DFT results

formula & space group & system & method & remark & ¹²¹Sb Fermi contact hyperfine constant [MHz] & anisotropic HFCC A_dip(¹²¹Sb) (with A∥ = A_iso + 2A_dip) [MHz] \\
\hline
rutile SnO2 & P42/mnm & In on Sn's site next to Sb on Sn's site, charge +1, spin 1/2, about Cs symmetry, nucleus: Sb with 6 O at 1.96 to 2.01 Å, part of the defect, 5.08 Å from the atom with the most spin & DD-PBE0 on HSE06 geometries & the isotropic part lacks core polarization & -0.18 & 0.14 \\